DFT results

cubic AlSc [Pm-3m, no. 221], freestanding nanowire (growth direction [100], diameter 0.6 nm), 5 atoms/cell, cell formula Al3Sc2, 300 K, I ∥ wire axis / RPBE on rescaled r2SCAN geometries (remark: not checked against measurements; functionals differ widely on its moments) / ballistic Landauer conductance at μ − EF = -0.2 eV: 0.977 G₀ / ballistic Landauer conductance at μ − EF = -0.1 eV: 1.92 G₀ / ballistic Landauer conductance at μ − EF = +0.1 eV: 2.23 G₀ / ballistic Landauer conductance at μ − EF = +0.2 eV: 2.96 G₀